Calculated properties

Crystal; Case; Functional; Remark; Result
bcc Mo Σ13 (431)[-111] symmetric tilt grain boundary containing Sb; one solute atom per 1.01 nm²; RPBE; the same calculation in r2SCAN missed its lab check; segregation energy at the most stable site, relative to a substitutional site in bulk Mo (negative = favorable segregation) -0.78 eV
Ru segregant at the N-terminated Mo(110)/WC-type TaN(0001) coincidence interface; one solute atom per 1.05 nm², matched at 15:14 surface cells, rotated by 0.4°, TaN strained by 1.4% and -0.7%; RPBE; "not checked against measurements; an idealized interface, with no sites tried inside the TaN"; segregation energy at the most stable site, relative to a substitutional site in bulk Mo (negative = favorable segregation) -0.61 eV
Mo(110)/double-layer graphene coincidence interface containing S; substituting on the most compressed Mo site, one solute atom per 1.12 nm², matched at 16:22 surface cells, rotated by 6.2°, graphene strained by -0.1% and -2.6%; r²SCAN+rVV10; "not checked against measurements; an idealized interface, with no sites tried inside the graphene"; segregation energy from substitutional solution in bulk molybdenum (negative when the solute is bound) -2.01 eV
Co at the Mo(110)/Si-terminated 3C-SiC(111) coincidence interface; substituting on the most open Mo site, one solute atom per 0.84 nm², matched at 6:5 surface cells, rotated by 19.5°, SiC strained by 2.3% and 0.2%; DFT (r2SCAN); "not checked against measurements; an idealized interface, with no sites tried inside the SiC"; segregation energy from substitutional solution in bulk molybdenum (negative when the solute is bound) -0.11 eV